[PBEsol on HSE06 geometries] nitrided SiO2 on the polar faces of 4H-SiC, O vacancy with added H (charge -1; 1.6 Å into the amorphous SiO2 from the interface at the Si face (0001) of 4H-SiC; nearest its centre are Si at 0.6 Å, O at 1.5 Å and O at 1.5 Å) in a stack (remark: atoms' shifts narrowly missed their lab check; one small model of the interface; a lower structure may be missing): initial-state contribution to the defect-induced O 1s binding-energy shift of an atom 4.7 Å from the defect's center = -0.20 eV, initial-state contribution to the defect-induced Si 2p binding-energy shift of an atom 4.7 Å from the defect's center = -0.22 eV, initial-state contribution to the defect-induced O 1s binding-energy shift of an atom 4.9 Å from the defect's center = -0.23 eV, initial-state contribution to the defect-induced C 1s binding-energy shift of an atom 4.9 Å from the defect's center = -0.72 eV, initial-state contribution to the defect-induced O 1s binding-energy shift of an atom 5.2 Å from the defect's center = -0.29 eV
[PBEsol on HSE06 geometries] GeO2/Ge(001) interface, interstitial H (charge +1; 0.1 Å into the amorphous GeO2 from the interface; nearest its centre are H at 0.0 Å, O at 1.0 Å and O at 1.8 Å) in a stack (remark: atoms' shifts narrowly missed their lab check; one small model of the interface): initial-state contribution to the defect-induced O 1s binding-energy shift of an atom 1.0 Å from the defect's center = 1.91 eV, initial-state contribution to the defect-induced O 1s binding-energy shift of an atom 1.8 Å from the defect's center = 0.71 eV, initial-state contribution to the defect-induced Ge 2p binding-energy shift of an atom 2.3 Å from the defect's center = 0.91 eV, initial-state contribution to the defect-induced Ge 2p binding-energy shift of an atom 2.5 Å from the defect's center = 0.74 eV, initial-state contribution to the defect-induced O 1s binding-energy shift of an atom 2.8 Å from the defect's center = 0.68 eV, initial-state contribution to the defect-induced Ge 2p binding-energy shift ΔE_B of an individual atom 3.0 Å from the defect center (algebraically lower of 2 distinct shifts at that distance) = 0.36 eV
[PBEsol on HSE06 geometries] HfO2/SiO2/Si(001), Si dangling bond (backed by two Si and one O) with added SH (charge 0; at the Si/SiO2 interface at the channel's upper face; nearest its centre are S at 0.8 Å, H at 1.2 Å and Si at 1.5 Å) in a stack (remark: atoms' shifts narrowly missed their lab check; one small model of the interface): initial-state contribution to the defect-induced O 1s binding-energy shift of an atom 3.8 Å from the defect's center = -0.03 eV, initial-state contribution to the defect-induced O 1s binding-energy shift of an atom 3.9 Å from the defect's center = 0.08 eV, initial-state contribution to the defect-induced O 1s binding-energy shift of an atom 4.1 Å from the defect's center = 0.05 eV, initial-state contribution to the defect-induced Si 2p binding-energy shift of an atom 4.3 Å from the defect's center = -0.03 eV, initial-state contribution to the defect-induced Si 2p binding-energy shift of an atom 4.4 Å from the defect's center = 0.08 eV, initial-state contribution to the defect-induced Si 2p binding-energy shift of an atom 4.5 Å from the defect's center = 0.03 eV
[PBEsol on r2SCAN geometries] metal-insulator-metal stack (amorphous HfO2, W(110) electrodes, O excess of 6.2 atoms/nm²), interstitial O (1.4 Å outside the electrode's outer plane; nearest its centre are O at 0.0 Å, W at 2.1 Å and W at 2.2 Å) in a stack (remark: atoms' shifts narrowly missed their lab check; one small model of the interface; the stack has a lower, rebuilt form): initial-state contribution to the defect-induced O 1s binding-energy shift of an atom 2.7 Å from the defect's center = 0.02 eV, defect-induced initial-state O 1s binding-energy shift averaged over 2 atoms 3.1 Å from the defect center = 0.04 eV, initial-state contribution to the defect-induced W 4f binding-energy shift of an atom 3.2 Å from the defect's center = -0.05 eV, initial-state contribution to the defect-induced O 1s binding-energy shift of an atom 3.3 Å from the defect's center = 0.05 eV, initial-state contribution to the defect-induced Hf 4f binding-energy shift of an atom 3.5 Å from the defect's center = 0.01 eV, initial-state contribution to the defect-induced W 4f binding-energy shift of an atom 3.6 Å from the defect's center = 0.05 eV
[PBEsol on r2SCAN geometries] monoclinic-phase HfO2(010) between two Mo(110) electrodes, Al on Mo's site (in the electrode's outer plane; nearest its centre are Al at 0.0 Å, O at 1.9 Å and Mo at 2.7 Å) in a stack (remark: atoms' shifts narrowly missed their lab check; one small model of the interface): initial-state contribution to the defect-induced O 1s binding-energy shift of an atom 4.2 Å from the defect's center = 0.14 eV
[PBEsol on HSE06 geometries] Al2O3 on (0001) GaN, N vacancy with added 2 F (charge +1; 1.1 Å into the GaN from the interface at the Ga face (0001) of GaN; nearest its centre are F at 0.9 Å, F at 1.4 Å and Ga at 1.9 Å) in a stack (remark: atoms' shifts narrowly missed their lab check; one small model of the interface; the glass has partly ordered; includes a wider rearrangement of the stack): initial-state contribution to the defect-induced O 1s binding-energy shift of an atom 4.0 Å from the defect's center = 0.26 eV
[PBEsol on HSE06 geometries] bilayer of a-HfO2 on top of a-SiO2, O vacancy with added H (charge +3; 0.9 Å into the amorphous HfO2 from the interface; nearest its centre are H at 0.0 Å, O at 1.0 Å and O at 2.3 Å) in a stack (remark: atoms' shifts narrowly missed their lab check; one small model of the interface; includes a wider rearrangement of the stack; atoms move off their sites; the passivant doesn't stay bonded at the defect): initial-state contribution to the defect-induced O 1s binding-energy shift of an atom 1.0 Å from the defect's center = 1.30 eV, initial-state contribution to the defect-induced O 1s binding-energy shift of an atom 2.3 Å from the defect's center = 0.81 eV, initial-state contribution to the defect-induced Hf 4f binding-energy shift of an atom 2.7 Å from the defect's center = 0.68 eV, initial-state contribution to the defect-induced Hf 4f binding-energy shift of an atom 2.8 Å from the defect's center = 0.36 eV, initial-state contribution to the defect-induced O 1s binding-energy shift of an atom 2.8 Å from the defect's center = 0.49 eV, initial-state contribution to the defect-induced Hf 4f binding-energy shift of an atom 2.9 Å from the defect's center = 0.54 eV
[PBEsol on HSE06 geometries] bilayer of a-Al2O3 on top of a-InGaZn4O7, C on O's site with added H (charge +7; 2.8 Å into the amorphous InGaZn4O7 from the interface; nearest its centre are O at 0.9 Å, C at 1.3 Å and H at 1.3 Å) in a stack (remark: atoms' shifts narrowly missed their lab check; one small model of the interface; includes a wider rearrangement of the stack; an unsure alignment; atoms move off their sites): initial-state contribution to the defect-induced O 1s binding-energy shift of an atom 3.4 Å from the defect's center = 0.81 eV, initial-state contribution to the defect-induced Zn 2p binding-energy shift of an atom 3.6 Å from the defect's center = 0.77 eV, initial-state contribution to the defect-induced Zn 2p binding-energy shift of an atom 3.7 Å from the defect's center = 0.83 eV, initial-state contribution to the defect-induced Zn 2p binding-energy shift of an atom 4.1 Å from the defect's center = 1.58 eV, initial-state contribution to the defect-induced Zn 2p binding-energy shift of an atom 4.2 Å from the defect's center = 0.79 eV